| formula | space group | system | functional | remark | result |
|---|---|---|---|---|---|
| Ta2V2GeSi | P4mm | Al substituting for Ge, 1 in 4 | DFT-r2SCAN | - | substitution energy 0.62 eV |
| orthorhombic Ba₂ZnBi₂ | Ibam, no. 72 | - | DFT-PBEsol | doubtful: the gap is so narrow that the bands may be crossed or inverted | calculated bandgap energy 0.08 eV |
| Sc3As2S | C2/c | - | r²SCAN+rVV10 | - | calculated bandgap energy 0.00 eV |
| hexagonal Mo₃Ru₂Ni | P6̄m2, no. 187 | - | DFT-r2SCAN | - | ΔEf 0.13 eV atom⁻¹ |
| orthorhombic Y₂TaPt₄Ge₃ | C222, no. 21 | In on the Ge site (5-fold site), 1 of 9 replaced | mBEEF | - | mean density of states in a window of roughly ±0.4 eV centred on EF 0.549 states/eV per atom |
| (101̄0) hexagonal NiSn₃ surface | P6₃/m, no. 176 | 12.2 Å thin film | BLYP | doubtful: it includes the strain energy of another functional's geometry | surface energy 0.00 J/m² |
| Mg2Zn3Te5 | I-4m2 | (100) surface, 4.4 Å film | DFT-r2SCAN | - | electron affinity χ 3.02 eV |
| trigonal BaBe₂ZnB₂O₆F₂ | P3̄, no. 147 | neutral vacancy on the F sublattice, 42-atom simulation cell, with respect to the elemental phases | DFT-r2SCAN | - | energy of formation 6.90 eV |